Computed values

According to transition-state theory on r2SCAN+rVV10, the reaction O-H* + (O)2SiHCl* → (O)3SiH* + HCl (later ligand exchange; following O-H* + SiHCl3 → O-SiHCl2* + HCl and then O-H* + O-SiHCl2* → (O)2SiHCl* + HCl; the grafted Si is bonded to two O of the surface) on amorphous SiO2 with 4.1 OH per nm² (1.45 nm² cell) (remark: this method missed its lab check on barriers; may be largely strain; one patch of a glass that a learned potential made) has a log10 of the rate coefficient for crossing the barrier, in s⁻¹, at 100 °C of -14.9, a log10 of the rate coefficient for crossing the barrier, in s⁻¹, at 200 °C of -9.1, a log10 of the rate coefficient for crossing the barrier, in s⁻¹, at 300 °C of -5.4 and a log10 of the rate coefficient for crossing the barrier, in s⁻¹, at 400 °C of -2.7.
At the B3LYP-D4/C-PCM level, Ti–O bond cleavage in Ti(OH)₃-OTi(OH)₃ (a cluster model of TiO₂) by H₂O₂ in aqueous solution with the reagent's O–O bond left intact (plus 3 explicit H2O, etchant conc. 1 M, route beginning with attachment of the incoming group to the metal) (remark: this method missed its lab check; the metal has fewer neighbors than in many solids, so may react far more easily than its film; the metal may hold too few waters; ωB97M-V's barriers on metals are below measured ones; forms with a further bridge, which can be much lower, were left out) shows a Gibbs free energy increase at 25 °C between the two points that define the ωB97M-V barrier of 44.0 kJ mol⁻¹.
According to HSE06-D3(BJ)//r2SCAN+rVV10, the ligand transfer F* + Hacac → acac* + HF, which hands acac to a top Hf atom (originally bonded to 5 F and 3 O) on fluorinated m-HfO₂(-111), F areal density 18.3 × 10¹⁴ cm⁻² (periodic surface cell, 1.31 nm² in area) (remark: not checked against measurements; the starting site has a lower form; the surface is metastable, as it has a lower form) has an adsorption energy before reaction (negative if bound) of -1.48 eV and a net reaction energy including product desorption, relative to the separated reactants of -0.63 eV.
At the a mean-field microkinetic model on RPBE//rev-vdW-DF2 (worse than guessing on published processes) level, thermal Rh ALD (precursor: Rh(COD)Cp, reactant: HCOOH, substrate: Rh(211)) (doses: 10 Pa for 2 s then 100 Pa for 10 s, with 5 s purges, cod: 1,5-cyclooctadiene) (remark: this model missed its lab check; every site acts as a step edge in the model; the precursor already loosens a ligand as it lands; the model has no sink for the precursor's carbon, so any that stays limits growth; no growth of Rh; that may be false, as this functional puts deposition too far uphill) shows a net Rh atom uptake per ALD cycle at 100 °C of 0.00 atoms/nm², a net Rh atom uptake per ALD cycle at 200 °C of 0.00 atoms/nm², a net Rh atom uptake per ALD cycle at 300 °C of 0.0051 atoms/nm² and a net Rh atom uptake per ALD cycle at 400 °C of 0.0093 atoms/nm².
According to r2SCAN+rVV10, the reaction C2H5O* + H2O → EtOH + OH* at a full inhibitor layer of ethanol (bound by EtOH → C2H5O* + ½ H2; 6.7 per nm²) on pristine W(110) (1.48 nm² of surface per supercell) (remark: this method missed its lab check on layers' densities and losses; includes a rearrangement of the surface) has an activation barrier relative to the adsorbed state of 0.00 eV.
According to rev-vdW-DF2 with HSE06 band edges, a chromium-for-indium substitution in ordered In₀.₁₂₅Al₀.₈₇₅N (space group Cm, no. 8) (ordered structure, atoms exchanged with the bulk elements) (remark: not checked against measurements) has an energy of defect formation with the Fermi level at the gap centre of -1.06 eV and a preferred defect charge q with the electron chemical potential at mid-gap of 1 e.
At the transition-state theory on optB88-vdW//r2SCAN+rVV10 level, MoO2Cl2 adsorbed on a full inhibitor layer of dichlorodimethylsilane (bound by SiMe2Cl2 + H* → SiC2H6Cl* + HCl; 3.6 per nm²) on amorphous Al₂O₃ with 7.2×10¹⁴ OH/cm² (1.11 nm² of surface per supercell) (remark: not checked against measurements; one patch of a glass that a learned potential made; the slab has a lower form; with estimated vibrations) shows a decadic logarithm of the molecular desorption rate constant in s⁻¹ at 250 °C of 12.6.
According to RPBE, Al on V's site in VSi2 (space group P6222) (remark: not checked against measurements) has a defect formation energy relative to the lowest-energy Al site at the V-rich limit where a native defect becomes spontaneous of 3.53 eV, a defect formation energy relative to the lowest-energy Al site at the Si-rich limit where a native defect becomes spontaneous of 0.00 eV and a formation energy above that of the most favorable Al site, for chemical potentials at the middle of their allowed range of 1.10 eV.
At the DFT-r2SCAN level, an O atom (bonded to 1 Ga and 2 Zn at 1.80 to 2.03 Å) in amorphous In-Ga-Zn oxide (In:Ga:Zn = 4:2:3) (defect-free, quenched sample 3) (remark: such values missed their lab check; a learned potential made the glass) shows a nuclear quadrupole coupling constant C_Q of ¹⁷O of 4.73 MHz and a quadrupolar asymmetry of 0.26.
According to rev-vdW-DF2, an ordered monolayer of the carboxylic acid C13H10O2 (R-COOH → RCOO* + ½ H2, R = biphenyl-4-yl) on bare Ru(0001) (3.97 molecules per nm², 2 per cell) has an average number of molecule–surface bonds of 2 per molecule and an average O–Ru bond length (molecule–surface) of 2.09 angstrom.
According to LDA on r2SCAN geometries, glide on (111) with slip vector 1/2[1-10] in aluminum nitride (AlN) (space group F-43m, no. 216) (on the shuffle plane) (remark: not checked against measurements) has an unstable stacking energy, atoms relaxed only perpendicular to the fault plane of 2502 mJ/m².
According to RPBE, Fe (space group Im-3m, no. 229) ([100] tensile deformation with full transverse and shear relaxation) (remark: the same calculation in PBEsol missed its lab check; functionals differ widely for this metal) has an ideal tensile strength σ_ideal at the first Cauchy stress maximum of 9.29 GPa.
According to RPA+rSE@PBEsol//r2SCAN+rVV10, AlCl₃ adsorbed on fluorinated bixbyite In₂O₃(111) with 3.4 bridging F per nm² (not dissociated, surface concentration 0.56E14 cm-2) (remark: not checked against measurements; counts from the monomer, though the vapour can be largely dimers; a bond of the surface opens) has an adsorption energy (negative if bound) of -2.61 eV.
At the r2SCAN ΔSCF on HSE06 geometries level, an O atom (bonded to 2 Al at 1.78 to 1.94 Å, 1 Zn at 1.99 Å and 1 Ga at 2.29 Å; 0.5 Å into the amorphous Al2O3 from the interface) in a stack of amorphous Al₂O₃ on an amorphous InGa₃Zn₂O₈ substrate (remark: atoms' shifts narrowly missed their lab check; one small model of the interface; includes this model's interface dipole) shows a ΔEB(O 1s) referenced to the average line position inside the a-InGa₃Zn₂O₈ layer of 0.28 eV.
At the rev-vdW-DF2 level, Mo-substitutional Pd in freestanding ML 2H-MoSe₂ (remark: not checked against measurements) shows a defect formation energy at q = 0 with bulk fcc Pd and bcc Mo reservoirs of 3.94 eV.
At the rev-vdW-DF2 level, Si-terminated ZrSi₂(021) with one Zr atom replaced by Si at a depth of 1.1 Å (axes c < a < b) (remark: this method missed its lab check on pure metals) shows a Si_Zr defect formation energy with chemical potentials from solid Si and solid Zr of 3.34 eV.
At the r2SCAN+rVV10 level, single Ti atom on freestanding pristine monolayer 1H-WSe₂ (adsorption configuration, supercell of 81 atoms excluding the adatom) shows a HOMO energy relative to the vacuum level on the atom's side of -3.82 eV and a LUMO energy relative to the vacuum level on the atom's side of -3.50 eV.
According to ωB97X-D3(BJ), the gas-phase ligand exchange Pt(CH3)3Cp + BH3 → PtH(CH3)2Cp + BH2CH3 has an entropy change from separated reactants to the transition state on the singlet potential energy surface at 298 K and 1 bar of -170.1 J/(mol K) and a change in zero-point energy on going from the free reactants to the singlet transition state of 11.6 kJ mol⁻¹.
At the PBEsol on r2SCAN+rVV10 geometries level, an isolated slab with 8 metal-atom layers built from bulk P21/c Hf₀.₅Zr₀.₅O₂ in the (110) orientation (alternating Hf/Zr layers, 2 substitution(s) of 2 F for one O per 38 Å² cell on each side) (remark: not checked against measurements) shows an E_surf (mean of both faces, relative to the crystal and free HF and H2O at 0 K) of -0.3 J m-2, an E_form referenced to monoclinic P21/c bulk and free molecular HF and H₂O at 0 K of -92.1 meV per cation, a relative energy of the parent bulk polymorph, referenced to bulk monoclinic P21/c of 0.1 meV per cation, a reaction energy ΔEr of the pristine film with HF, releasing H₂O, per O replaced by 2 F (negative if favourable) of -2.098 eV and a magnitude of the vacuum potential step across the slab of 0.06 eV.
At the harmonic transition-state theory on r2SCAN+rVV10//rev-vdW-DF2 level, the reaction MoH2Cp2* + O* → MoH2(Cp)* + cyclo[CH(O)CHCHCHCH]* on Mo(110) (remark: the same calculation in rev-vdW-DF2 missed its lab check on barriers) shows a 300 °C reverse rate constant per site at unit coverages, log10(k/s⁻¹) of 1.8.
According to LAK on r2SCAN geometries, an O atom (neighbours In at 2.12 Å (which has 5 O), In at 2.16 Å (5 O), In at 2.27 Å (5 O), In at 2.34 Å (4 O); 3.14 Å from the defect) at an O vacancy holding one H (charge -1; as H on metal; the missing O was bonded to 4 In; nearest metals Ga at 1.6 Å, In at 2.2 Å, In at 2.3 Å, In at 2.6 Å and In at 3.7 Å) in amorphous In-Ga oxide (In:Ga = 3:1) (remark: such values missed their lab check; a learned potential made the glass; it may ionize in a larger cell; metals trap two of the electrons, and in HSE06 such forms are almost never as stable as charge +1) has a nuclear quadrupole coupling constant C_Q of ¹⁷O of -2.15 MHz and a quadrupolar asymmetry of 0.60.
At the scalar-relativistic PBE0 level, the isolated neutral Sc–Hg diatomic system (collision: head-on, energy: CM frame, electronic state: lowest found) (remark: not checked against measurements) shows a r_min at 1000 eV of 0.642 angstrom and a r_min at 3000 eV of 0.4546 angstrom.
According to transition-state theory on r2SCAN+rVV10, the reaction Si-H* + HfCp(NMe2)3 → Si-Hf(C5H5)(NMe2)2* + HNMe2 (HfCp(NMe2)3 = (cyclopentadienyl)tris(dimethylamido)hafnium) on H/Si(100)-(2×1) at one H per dimer atom (A = 1.18 nm², P = 10 Pa) (remark: this method missed its lab check on sticking probabilities) has an activation energy of the reaction from the adsorbed state, from the local Arrhenius slope at 250 °C of 0.58 eV, a log10 of the attempt frequency for reaction from the adsorbed state in s⁻¹ at 250 °C of 12.8, a log10 k_fwd (k_fwd in s⁻¹, adsorbed reactant) at 250 °C of 7.3, a base-10 logarithm of the reverse rate coefficient in s⁻¹ at 250 °C of 12.2 and a lg of the reactive collision probability at the surface at 250 °C of -6.3.
At the ωB97M-V with measured sublimation enthalpies and rev-vdW-DF2's formation energy of the solid level, the reaction 5 MoF6(g) + 13 SiH3CH3(g) → Mo5Si3(s) + 10 SiF3CH3(g) + 39/2 H2(g) + 3 CH3(g) (remark: this method missed its lab check) shows a ΔrH(298 K) of -43.03 eV.